{"compound": "ferroelectric Pca2_1 ZrO₂(001) film sandwiched between W(110) electrodes under short-circuit conditions", "system": "8 cation planes thick, bcc W strained to fit the film, abrupt single-domain model, polarization counted from cubic fluorite, with 1/2 O added for each outermost cation at its top interface, polarized toward the top interface, planes counted from the interface that the polarization points away from", "method": "r2SCAN+rVV10", "remark": "not checked against measurements", "electronic density of states D(E_F) in cation layer 7 [per eV per cation]": 0.0047, "electronic density of states D(E_F) in cation layer 8 [per eV per cation]": 0.087}
{"compound": "cubic elemental rhodium (Rh)", "space_group": "Fm-3m", "system": "brittle cleavage along a (111) sheet of Pt solutes occupying Rh lattice sites, Pt coverage 4.0 atoms nm⁻² or 1 per 4 primitive 1×1 cells, no net cell charge, cleavage through a 2.19 Å interlayer gap", "method": "PBEsol on rescaled r2SCAN geometries", "remark": "not checked against measurements; may be of another magnetic state", "change in work of separation per Pt solute atom vs. the undoped crystal, without surface relaxation [eV]": -0.36, "ideal cleavage strength (rigid separation, estimated at the opening where the r2SCAN stress peaks) [GPa]": 36.6, "relative change in maximum cleavage stress with respect to the pristine crystal, estimated at the separation where the r²SCAN traction peaks [%]": -3.4}
{"compound": "tetragonal iridium(IV) oxide (IrO₂)", "space_group": "P4₂/mnm", "system": "rutile-type, tension parallel to [001] (other stress components fully relaxed)", "method": "r²SCAN", "remark": "run without spin, though a magnetic state lies lower at the highest stress", "bond distance r_Ir–O (bond with the largest elongation, ε_tensile = 12.5%) [Å]": 2.112}
{"compound": "non-crystalline In-Ga oxide of metal composition In:Ga = 1:2", "system": "O atom (bonded to 1 In and 2 Ga; 3.43 Å from the defect) at interstitial H (charge +1; as a hydroxyl; nearest metals Ga at 2.4 Å, Ga at 2.5 Å, In at 3.0 Å, Ga at 3.2 Å and Ga at 3.3 Å)", "method": "r²SCAN", "remark": "such values missed their lab check; a learned potential made the glass; includes a lasting rearrangement of the glass", "oxygen-17 quadrupolar coupling C_Q [MHz]": 3.90, "quadrupolar asymmetry": 0.69}